DFT results

Q: What does r²SCAN give for NbZrSr<sub>2</sub>O<sub>6</sub> (Fm-3m)?
A: The N(E) within ~0.2 eV of E<sub>F</sub> is 0.214 states/eV per atom.

Task: estimate the DFT-LDA result for Al<sub>5</sub>ScIn<sub>2</sub>N<sub>8</sub> (Cm).
Answer: volume per atom 11.8 Å³/atom

Task: estimate the DFT-LDA result for orthorhombic CuSrO<sub>2</sub> (-1% uniaxial strain along [010]).
Answer: N(E) within ~0.2 eV of E<sub>F</sub> 0.749 states/eV per atom and maximum atom-resolved spin moment 0.000 Bohr magnetons

Q: What does EAM (force field) give for Mg3WNi12 (P4/mmm) (remark: doubtful: it relaxed to a cell whose proportions differ from the given one's by over 8%)?
A: The elastic stiffness c11 is 107.9 GPa, the elastic stiffness c12 is 110.7 GPa, the elastic stiffness c13 is 74.14 GPa, the elastic stiffness c33 is 64.03 GPa and the elastic stiffness c44 is 41.52 GPa.